{"formula": "the reaction TaHCp2* → TaH(Cp)* + (Cp)* on Si-terminated TaSi2(10-12)", "xc": "rev-vdW-DF2", "remark": "the barrier may be far too high, as the path may not begin at the reactant's lowest pose", "Ta-C distance in the transition state (breaking bond) [Å]": 2.98, "magnitude of the transition state's imaginary frequency (rigid slab) [cm-1]": 85, "net Bader charge on the adsorbate in the transition state [e]": -0.63, "zero-point correction to the forward barrier [eV]": -0.08}
{"formula": "loss of one CH₃C(CH₂)CH₃ ligand from Ta(CH₃C(CH₂)CH₃)Cl₄* to form TaCl₄* and CH₃C(CH₂)CH₃* on aluminum-terminated Al₃Ta(110)", "xc": "rev-vdW-DF2", "Ta-C distance in the transition state (breaking bond) [Å]": 2.38, "magnitude of the transition state's imaginary frequency (rigid slab) [cm-1]": 243, "net Bader charge on the adsorbate in the transition state [e]": -1.59, "zero-point correction to the forward barrier [eV]": 0.00}
{"formula": "surface reaction Ta(CH₃)₃Cl* → Ta(CH₃)₂Cl* + CH₃* on the N termination of ε-phase TaN(10-11)", "xc": "rev-vdW-DF2", "Ta-C distance in the transition state (breaking bond) [Å]": 3.47, "magnitude of the transition state's imaginary frequency (rigid slab) [cm-1]": 131, "net Bader charge on the adsorbate in the transition state [e]": -0.29, "zero-point correction to the forward barrier [eV]": -0.04}